Simulation summary

* gaseous NCl⁻, doublet, anion of: nitrogen monochloride: ωB97X-D3(BJ) (remark: the ion is at best metastable) distance between the nitrogen and chlorine atoms 1.745 Å